Simulation summary

When NiAs-type ScTe (biaxially strained by -1.5% in the (10-10) plane) is calculated with DFT-PBEsol (remark: doubtful), the ⟨v_F⟩ is 3.131 10⁵ m/s.

When hexagonal HfSe (P6_3/mmc) is calculated with DFT-r2SCAN (remark: doubtful), the ⟨v_F⟩ is 4.632 10⁵ m/s.

We ran DFT-r2SCAN on orthorhombic BaIr (Cmcm) (remark: doubtful) and found that its ⟨v_F⟩ is 4.084 10⁵ m/s.

We ran DFT (LDA) on trigonal Ag2NiSn (P3m1) (remark: doubtful) and found that its ⟨v_F⟩ is 5.915 10⁵ m/s.

When tetragonal CaIn2Sb (P4/mmm) (lattice parameters set to CaIn2Bi values) is calculated with WC (remark: doubtful), the ⟨v_F⟩ is 7.146 10⁵ m/s.

We ran DFT-PBEsol on tetragonal Hf2Sn (I4/mmm) (biaxially strained by +3% in the (001) plane) and found that its ⟨v_F⟩ is 3.209 10⁵ m/s, its strain energy is 24.68 meV/atom and its half-trace of the in-plane stress tensor (compression negative) is 6.000 GPa.

We ran DFT-PBEsol on tetragonal WRhNi2 (I4/mmm) (biaxially strained by -0.5% in the (100) plane) and found that its ⟨v_F⟩ is 3.266 10⁵ m/s, its strain energy is 0.632 meV/atom and its half-trace of the in-plane stress tensor (compression negative) is -1.656 GPa.

When Si2BGe (C2/m) (on the lattice of Si2CGe) is calculated with DFT-r2SCAN, the ⟨v_F⟩ is 8.562 10⁵ m/s.

When cubic TiIr (Pm-3m) (pressurized to 12 GPa) is calculated with v2-sregTM (remark: doubtful), the ⟨v_F⟩ is 2.967 10⁵ m/s.

When tetragonal CrCoPt2 (P4/mmm) is calculated with MGGAC (remark: doubtful), the ⟨v_F⟩ is 3.113 10⁵ m/s.

We ran MS-PBEl on CsCl-type YSb (Pm-3m) (remark: doubtful) and found that its ⟨v_F⟩ is 3.521 10⁵ m/s.

We ran DFT-PBEsol on tetragonal TaMnAl2 (P4/mmm) (remark: doubtful) and found that its ⟨v_F⟩ is 3.499 10⁵ m/s.

We ran DFT-PBEsol on rhombohedral TmCsTe2 (R-3m) (lattice parameters set to TmTlTe2 values) and found that its ⟨v_F⟩ is 0.689 10⁵ m/s, its spin polarization around the Fermi energy is -83.90 % and its maximum local spin moment is 1.530 μ_B.

When cubic BiTe (Fm-3m) is calculated with OFR2, the ⟨v_F⟩ is 11.70 10⁵ m/s.

When cubic TaMo (Fd-3m) is calculated with DFT (LDA) (remark: doubtful), the ⟨v_F⟩ is 7.314 10⁵ m/s.

We ran DFT (LDA) on tetragonal Pt2CuGa (P4/mmm) (remark: doubtful) and found that its ⟨v_F⟩ is 5.336 10⁵ m/s.

We ran PBEsol+SOC on tetragonal Si (I4/mmm) (remark: doubtful) and found that its ⟨v_F⟩ is 17.34 10⁵ m/s.

We ran SCAN on L12 TiRh3 (biaxially strained by +3.6% in the (110) plane) and found that its ⟨v_F⟩ is 3.879 10⁵ m/s.

We ran DFT-r2SCAN on α-Ta2C (P-3m1) (+1.12% shear strain between [1-100] and [0001]) (remark: doubtful) and found that its ⟨v_F⟩ is 4.575 10⁵ m/s.

When tetragonal ordered EuS0.5Te0.5 (P4/mmm) (under uniaxial strain of +2% in the [100] direction) is calculated with DFT-r2SCAN, the ⟨v_F⟩ is 0.422 10⁵ m/s, the spin polarization around the Fermi energy is 99.24 %, the maximum local spin moment is 6.554 μ_B, the strain energy is 2.289 meV/atom and the uniaxial tensile stress (negative in compression) is 1.254 GPa.

We ran DFT-PBEsol on rock-salt LaS (Fm-3m) (remark: doubtful) and found that its ⟨v_F⟩ is 7.042 10⁵ m/s.

When CsCl-type CoGa (under uniaxial strain of +1.2% in the [001] direction) is calculated with DFT-r2SCAN, the ⟨v_F⟩ is 2.691 10⁵ m/s, the strain energy is 0.852 meV/atom and the uniaxial tensile stress (negative in compression) is 1.476 GPa.

When rhombohedral BaNi2Si (R3m) is calculated with DFT-HSE06 (remark: doubtful), the ⟨v_F⟩ is 4.614 10⁵ m/s.

When cubic WAgCoCu (F-43m) is calculated with DFT-PBEsol, the ⟨v_F⟩ is 2.177 10⁵ m/s and the spin polarization around the Fermi energy is -44.48 %.

We ran DFT-PBEsol on tetragonal ZrIr2Co (P4/mmm) and found that its ⟨v_F⟩ is 3.952 10⁵ m/s.

We ran DFT-PBEsol on cubic MnNi2Li (Fm-3m) and found that its ⟨v_F⟩ is 2.893 10⁵ m/s, its spin polarization around the Fermi energy is 16.37 %, its VRH shear modulus G is 62.55 GPa, its polycrystalline Young's modulus (Hill) is 162.1 GPa, its C11 is 173.3 GPa and its C12 is 111.8 GPa.

We ran DFT-PBEsol on TlSb2 (P6/mmm) (remark: doubtful) and found that its ⟨v_F⟩ is 10.22 10⁵ m/s.

We ran TPSS on omega-phase Ti (under uniaxial strain of +1% in the [0001] direction, other dimensions fixed) and found that its ⟨v_F⟩ is 2.234 10⁵ m/s, its strain energy is 0.701 meV/atom and its uniaxial tensile stress (negative in compression) is 2.604 GPa.

We ran AM05 on orthorhombic AuSbTe2 (Cmmm) (remark: doubtful) and found that its ⟨v_F⟩ is 8.910 10⁵ m/s.

When TaMoIrRh (Pmmm) is calculated with OFR2 (remark: doubtful), the ⟨v_F⟩ is 5.573 10⁵ m/s.

We ran GW (G0W0@PBE) on B2 PdIn (biaxially strained by +3% in the (111) plane) (remark: doubtful) and found that its ⟨v_F⟩ is 9.603 10⁵ m/s.

When Tl2AgSb (Amm2) is calculated with DFT (LDA) (remark: doubtful), the ⟨v_F⟩ is 7.794 10⁵ m/s.